DFT results

When the reaction O-H* + MoO2Cl2 → O-MoO2Cl* + HCl at a full inhibitor layer of pivalic acid (bound by tBuCOOH + OH* → C5H9O2* + H2O; 3.6 per nm²) on amorphous Al2O3 surface bearing 7.2 OH groups per nm² (1.11 nm² cell, gas at 10 Pa) is calculated with transition-state theory on r²SCAN+rVV10 (remark: not checked against measurements; a higher saddle may lie on the way; from a constrained structure, not a true saddle; one patch of a glass that a learned potential made; other bonds change too; the slab has a lower form; the true top may be higher; with estimated vibrations), the log10 of the net rate per site in s⁻¹ at 250 °C, ignoring competing reactions is -23.1, the log10 of the net rate per site in s⁻¹ at 400 °C, ignoring competing reactions is -18.0 and the log10 of the net rate per site in s⁻¹ at 550 °C, ignoring competing reactions is -14.7.

When the reaction O-H* + MoO2Cl2 → O-MoO2Cl* + HCl at a full inhibitor layer of acetylacetone (enol) (bound by Hacac + OH* → C5H7O2* + H2O; 0.7 per nm²) on methylated a-SiO2 slab modeling SiOCH, bearing 2.8 Si-CH3 groups and 1.4 OH groups per nm² (1.45 nm² cell, gas at 10 Pa) is calculated with transition-state theory on rev-vdW-DF2//r²SCAN+rVV10 (remark: not checked against measurements; one patch of a glass that a learned potential made; the slab may have a lower form; with estimated vibrations), the log10 of the net rate per site in s⁻¹ at 250 °C, ignoring competing reactions is -14.8, the log10 of the net rate per site in s⁻¹ at 400 °C, ignoring competing reactions is -11.5 and the log10 of the net rate per site in s⁻¹ at 550 °C, ignoring competing reactions is -9.4.